Calculations on Co$_2$CrGaO$_6$ (R3, No. 146) ((0001)-plane biaxial strain: +0.8%) with HSE03 yield a net spin moment of 0.30 Bohr magnetons per atom.

With r²SCAN, we obtain for NpCu$_4$Al$_8$ (I4/mmm, No. 139) ((001)-plane biaxial strain: +4.5%, cell clamped out of plane) a net spin moment of 0.34 Bohr magnetons per atom.

With HSE, we obtain for TaMnAu$_6$ (C2/m, No. 12) a net spin moment of 0.59 Bohr magnetons per atom.

Calculations on CoPt$_6$Sn (P4/mmm, No. 123) with WC yield a net spin moment of 0.44 Bohr magnetons per atom.

With GGA-PBEsol, we obtain for Fe3GeN (Cmcm) a net spin moment of 0.75 Bohr magnetons per atom.

Calculations on MnIn$_{12}$ (Im$\bar{3}$, No. 204) with GGA-PBEsol yield a net spin moment of 0.25 Bohr magnetons per atom.

Calculations on Ni$_7$Pb (P$\bar{6}$m2, No. 187) with PBEsol+SOC yield a net spin moment of 0.30 Bohr magnetons per atom.

Calculations on RuAgF$_6$ (R$\bar{3}$, No. 148) with HSE yield a net spin moment of 0.38 Bohr magnetons per atom.

With r²SCAN, we obtain for VPtS$_4$ (P2/m, No. 10) a net spin moment of 0.18 Bohr magnetons per atom.

With GGA-PBEsol, we obtain for Mn$_3$Ge (P6$_3$/mmc, No. 194) a net spin moment of 1.11 Bohr magnetons per atom. In the lab, Mn3Ge (D0_22, I4/mmm) shows a saturation moment per atom of 0.23 μB (298 K, composition Mn3.4Ge).

Calculations on Ir$_2$CoAl$_4$ (P4/mmm, No. 123) with r²SCAN+rVV10 yield a net spin moment of 0.09 Bohr magnetons per atom.

With GGA-PBEsol, we obtain for ErAgTe$_2$ (P$\bar{4}$2$_1$m, No. 113) (remark: doubtful: the run may have ended in a false, metastable or unconverged electronic or spin state) a net spin moment of 0.69 Bohr magnetons per atom.

Calculations on CaCoSn (P4/nmm, No. 129) with MS-PBEl yield a net spin moment of 0.43 Bohr magnetons per atom.

With r²SCAN+rVV10, we obtain for Al2CuInO5 (P3m1) (on the lattice of Sc2CuInO5) a net spin moment of 0.01 Bohr magnetons per atom.

With GGA-PBEsol, we obtain for RbKMoCl4Br2 (C2) (+2.4% uniaxial strain along [001]) a net spin moment of 0.22 Bohr magnetons per atom.

Calculations on PtFe4Ni3 (C2) (+3% uniaxial strain along [100]) with GGA-PBEsol yield a net spin moment of 1.59 Bohr magnetons per atom.

With GGA-PBEsol, we obtain for Mo$_5$CrN$_6$ (C2/m, No. 12) (at the lattice parameters of Hf$_5$CrN$_6$) a net spin moment of 0.25 Bohr magnetons per atom.

Calculations on Ni$_2$CoAl$_3$ (P3m1, No. 156) with r²SCAN+rVV10 yield a net spin moment of 0.30 Bohr magnetons per atom.

With r²SCAN+rVV10, we obtain for Ru3Si (Fm-3m) a net spin moment of 0.74 Bohr magnetons per atom.

With r²SCAN, we obtain for Sr2MnGe2OS6 (P-421m) (spins alternating (100) planes) a net spin moment of 0.00 Bohr magnetons per atom.

Calculations on Mo$_3$Cr$_2$C$_2$N$_3$ (I4mm, No. 107) with MS1 (remark: doubtful) yield a net spin moment of 0.41 Bohr magnetons per atom.

Calculations on RbMnSe$_2$ (I$\bar{4}$m2, No. 119) with PBEsol+SOC yield a net spin moment of 1.00 Bohr magnetons per atom.

With r²SCAN, we obtain for CuMn$_2$GeO$_6$ (R3, No. 146) a net spin moment of 0.10 Bohr magnetons per atom.

With r²SCAN, we obtain for V2MnPd9 (P4/mmm) (on the lattice of Nb2MnPd9) a net spin moment of 0.59 Bohr magnetons per atom.

With GGA-PBEsol, we obtain for AgCo$_4$Ni$_3$ (P3m1, No. 156) a net spin moment of 1.03 Bohr magnetons per atom.

Calculations on NaFeClBr$_3$ (P1, No. 1) with N12 yield a net spin moment of 0.00 Bohr magnetons per atom.

With LDA (VWN), we obtain for bcc iron (Im$\bar{3}$m, No. 229) ((110)-plane biaxial strain: +2%) a net spin moment of 2.10 Bohr magnetons per atom. When unstrained Fe (bcc, Im-3m) is measured, the saturation moment per atom is 2.2 μB (0 K).

With BLYP, we obtain for CoPt$_4$Cu$_3$ (I4/mmm, No. 139) a net spin moment of 0.00 Bohr magnetons per atom.

With r²SCAN+rVV10, we obtain for MnPd (P4/mmm, No. 123) a net spin moment of 0.00 Bohr magnetons per atom.

With TM, we obtain for FePd$_6$Au (P4/mmm, No. 123) a net spin moment of 0.61 Bohr magnetons per atom.

With PBEsol+U+SOC, we obtain for C4H12CuN2O4 (P21/c) a net spin moment of 0.04 Bohr magnetons per atom.

With mBEEF, we obtain for MnRuBr$_6$ (C2/m, No. 12) a net spin moment of 0.84 Bohr magnetons per atom.